DFT results

crystal	system	theory	remark	ground-state q_Bader(Hf) [e]	QTAIM charge of Hf in the presence of the core hole, including the hole's charge [e]
am-HfO2 with a surface F concentration of 6.7 at./nm²	surface Hf atom (bonded to 3 O, 4 F and H; 2.7 Å below the adsorbate-free surface's top heavy atom) beside intact adsorbed Si2H6, adsorption density 0.84 nm⁻²	r2SCAN on r2SCAN+rVV10 geometries	one small patch, and a learned potential made the glass; the surface is metastable, as it has a lower form	2.68	2.84